Simulation summary

## α-quartz SiO2, Ge–As complex (Ge_Si–As_Si), charge +1, atom: O with 1 As at 1.68 Å and 1 Ge at 1.80 Å, 1.7 Å from the defect
r²SCAN results
Bader charge of O (ground state): -1.19 e
change in the Bader charge of O (from the perfect crystal): 0.44 e

## monoclinic HfO2(-111) hydroxylated to 2.3 bridged and 2.3 terminal OH groups/nm², surface O atom (bonded to Hf, and to Hf of the adsorbate; 0.3 Å above the adsorbate-free surface's top heavy atom) beside the adsorbed product of the step O-H* + O-Hf(NMe2)3* → (O)2Hf(NMe2)2* + HNMe2 (earlier: Hf(NMe2)4 binds at O-H and loses NMe2 as HNMe2), coverage 0.76 × 10¹⁴ cm⁻²
r2SCAN on r2SCAN+rVV10 geometries results
remark: the product may have lower forms
Bader charge of O (ground state): -1.22 e
Bader charge of O (with the core hole, counting its charge): -0.73 e

## m-ZrO2, missing O atom (v_O), charge state 0, at the O site coordinated by 4 Zr at 2.15–2.27 Å
r²SCAN results
remark: the vacancy's electrons may be shared out unevenly
Bader charge of O (mean over 2 atoms 3.7 Å from the defect's centre): -1.36 e

## bare α-Al2O3(0001), O atom (bonded to C, and to Al of the surface) of intact adsorbed EtCOOH, coverage 0.73 per nm²
r2SCAN on r2SCAN+rVV10 geometries results
remark: at best metastable, as a reacted form is lower; less sure, as electrons probably drifted into a level that the hole pulls down
Bader charge of O (with the core hole, counting its charge): -0.75 e
adsorbate's gain of Bader electrons with the core hole (which overstates the charge transfer): 0.13